r2SCAN+rVV10 predicts that monoclinic PdAu2Bi4 intermetallic (space group C2/m) has an E_form of -0.09 eV/atom. r²SCAN gives CrCo4Ga3 (space group P4/mmm) an E_form of -0.10 eV/atom. r²SCAN gives monoclinic europium ytterbium cobalt carbide (Eu2YbCoC4) (space group C2/m) an E_form of -0.21 eV/atom. r2SCAN+rVV10 predicts that orthorhombic SnCO3 (stannous carbonate) (space group Pnma) has an E_form of -1.41 eV/atom. r²SCAN gives Y4PS3 (space group Cmmm) an E_form of -2.21 eV/atom. r²SCAN gives tetragonal LaRuSn3 intermetallic (space group I4mm) an E_form of -0.52 eV/atom. r²SCAN gives cubic Hf2IrCu intermetallic (space group Fm-3m) an E_form of -0.60 eV/atom. r²SCAN predicts that tetragonal lanthanum gadolinium vanadium nitride (La2GdV2N6) (space group I4/mmm) has an E_form of -1.54 eV/atom. r2SCAN+rVV10 gives C22H26Cl2N6Pd (space group P-1) an E_form of -0.05 eV/atom. r²SCAN predicts that orthorhombic SrAg2InSn intermetallic (space group Imm2) has an E_form of -0.35 eV/atom. r2SCAN+rVV10 gives C5H5BBrF4N (space group C2/c) an E_form of -0.98 eV/atom. r²SCAN gives cubic RuIrGaAl intermetallic (space group F-43m) an E_form of -0.71 eV/atom. r2SCAN+rVV10 gives BiPaS4 (space group P2/m) an E_form of -1.19 eV/atom. r²SCAN predicts that HfTiPdCu (space group P4mm) has an E_form of -0.38 eV/atom. r2SCAN+rVV10 predicts that orthorhombic iron niobium telluride (FeNbTe4) (space group Pmn21) has an E_form of -0.30 eV/atom. r2SCAN+rVV10 gives monoclinic potassium uranium neptunium sulfide (K2U2NpS6) (space group C2/m) an E_form of -1.85 eV/atom. r²SCAN gives tetragonal thallium americium molybdenum oxide (TlAmMo2O8) (space group P4/nnc) an E_form of -2.31 eV/atom. r²SCAN predicts that hexagonal Zr5Au3 intermetallic (space group P63/mcm) has an E_form of -0.46 eV/atom. r²SCAN gives cubic SrCaZn4 intermetallic (space group F-43m) an E_form of -0.21 eV/atom. r2SCAN+rVV10 predicts that CsGaS3 (space group P21/c) has an E_form of -1.01 eV/atom. r²SCAN gives hexagonal Y3Pt2AuIn3 intermetallic (space group P-62m) an E_form of -1.04 eV/atom. r²SCAN predicts that tetragonal zirconium titanium indium nitride (ZrTi2InN) (space group P4/mmm) has an E_form of -0.99 eV/atom. r2SCAN+rVV10 predicts that rhombohedral sodium silver bismuth bromide (Na2AgBiBr6) (space group R3) has an E_form of -1.12 eV/atom. r²SCAN predicts that hexagonal copper scandium nitride (CuSc4N3) (space group P63/mmc) has an E_form of -1.60 eV/atom. r²SCAN predicts that orthorhombic MgZrAu4 intermetallic (space group Cmmm) has an E_form of -0.62 eV/atom. r²SCAN predicts that tetragonal Zr6CoNi intermetallic (space group I4/mmm) has an E_form of -0.14 eV/atom. r²SCAN gives Ca7Co4Sn13 (space group P4/m) an E_form of -0.41 eV/atom. r²SCAN gives rhombohedral Cm6WO12 (space group R-3) an E_form of -3.34 eV/atom. r²SCAN predicts that orthorhombic Sr3Pd2Zn9 intermetallic (space group Immm) has an E_form of -0.34 eV/atom. r²SCAN gives hexagonal Sc2Ru3Al intermetallic (space group P63/mmc) an E_form of -0.53 eV/atom. r²SCAN predicts that ScPdCu (space group Cmcm) has an E_form of -0.59 eV/atom. r²SCAN predicts that trigonal AcGa(PO4)2 (space group P-3) has an E_form of -2.81 eV/atom.